Computed values

Task: estimate the HISS result for N on O's site near the interface of amorphous HfO2 on amorphous InGaZn4O7 (2.9 Å into the amorphous InGaZn4O7 from interface 2, at a site bonded to 1 Ga + 3 Zn) (remark: one site in one model; a metastable level in HSE06; the same calculation in HSE06 missed its lab check).
Answer: Fermi level above the amorphous InGaZn$_4$O$_7$ VBM at which charge states 0 and -1 have equal formation energy 2.29 eV